| compound | symmetry | case | theory | remark | mean density of states in a window of roughly ±0.2 eV centred on E_F [states/eV per atom] |
|---|---|---|---|---|---|
| Sn₃Ge₄C | P3m1 | +1% uniaxial strain along [0001] | revTPSS | doubtful | 0.139 |